DFT results

MACE-MPA-0 (machine-learned potential) run on Y6InAgZn4 (space group I4/mmm) finished: softest optical mode frequency at q = 0 (negative if unstable) = 47.68 cm^-1
PBEsol run on ScGaN2 (space group P3m1, #156), -4.5% [1-100] uniaxial strain finished: softest optical mode frequency at q = 0 (negative if unstable) = 133.5 cm^-1
SevenNet-l3i5 (machine-learned potential) run on Co2NbSi2 (space group I4/mmm, #139) finished: softest optical mode frequency at q = 0 (negative if unstable) = 156.2 cm^-1
r2SCAN+D3(BJ) run on SiO2 (space group Ibam, #72) finished: softest optical mode frequency at q = 0 (negative if unstable) = -52.25 cm^-1, orientationally averaged electronic relative permittivity εr,∞ = 2.378, directionally averaged long-wavelength refractive index = 1.542 [experiment: SiO2 (amorphous): electronic permittivity 2.13 (293 K, square of refractive index); SiO2 (quartz, P3121): refractive index 1.55 (visible range)]
rigid-ion Morse (force field) run on MgAl2GeO6 (space group R3, #146) finished: softest optical mode frequency at q = 0 (negative if unstable) = 223.1 cm^-1
HSE06 run on Mg2IrSi2 (space group P4/mbm, #127) finished: softest optical mode frequency at q = 0 (negative if unstable) = 50.12 cm^-1
PBEsol run on SrRhGe3 (space group I4mm, #107) finished: softest optical mode frequency at q = 0 (negative if unstable) = 104.5 cm^-1, phonon-limited basal-plane resistivity at 300 K = 28.45 μΩ cm, phonon contribution to the c-axis resistivity at 300 K = 21.20 μΩ cm, electron-phonon coupling constant λ = 0.413, conduction-electron mean free path at 300 K = 8.063 nm
PET-OMat-S+D3(BJ) (machine-learned potential) run on LiTaOsPb (space group F-43m) finished: softest optical mode frequency at q = 0 (negative if unstable) = 140.2 cm^-1